Simulation summary

| crystal | case | theory | remark | core-level O 1s binding-energy shift (relative to its element's mean in the defect-free film) [eV] |
|---|---|---|---|---|
| amorphous InGaZnO4 | O atom (neighbours Ga at 1.81 Å (which has 4 O), In at 2.06 Å (4 O), In at 2.15 Å (6 O); 3.75 Å from the defect) at interstitial H (charge -1; as H on metal; nearest metals In at 1.9 Å, In at 2.2 Å, Ga at 2.6 Å, Ga at 2.6 Å and Zn at 2.8 Å) | LAK ΔSCF on r2SCAN geometries | not checked against measurements; a learned potential made the glass; usually not the lowest form at this charge; without the cell's charged background, about 0.2 eV higher per unit of positive charge | -0.27 |